Crystal	System	Method	Remark	d_min(Al–Cu), adsorbate Al to surface Cu [Å]	d_min(Al_ads-Al_surf) [Å]	d_min(I–Al), adsorbate I to surface Al [Å]	d_min(O–Al), adsorbate O to surface Al [Å]	d_min(C–Cu), adsorbate C to surface Cu [Å]	Longest Al-I bond length in the adsorbate [Å]
Al(hfac)I2 adsorbed on Al/Cu-terminated θ-CuAl2(101)	hfac: hexafluoroacetylacetonate	rev-vdW-DF2	some starts fell apart, so it may be short-lived	2.57	2.75	2.68	1.79	2.09	2.97